DFT results

According to PET-OMAD-S (machine-learned potential), NbW2MoSi8 (P2/m) ((010) in-plane biaxial strain of -0.5%) has a V/N of 14 Å^3/atom.
According to CHGNet 0.3.0 (machine-learned potential), In2Ga3AlAs6 (P3m1) has a V/N of 26 Å^3/atom.
At the PBEsol level, In3AuSn (Cm) ((001) in-plane biaxial strain of -2.4%) shows a V/N of 24 Å^3/atom.
According to PBE+D3(BJ), Sn2S2SeTe (P3m1) has a V/N of 25 Å^3/atom.